Calculated properties

[MACE-MPA-0+D3(BJ) (machine-learned potential)] AlInN2 [No. 26]: ΔE_mix vs. P63mc InN and P63mc AlN = 27.65 meV/atom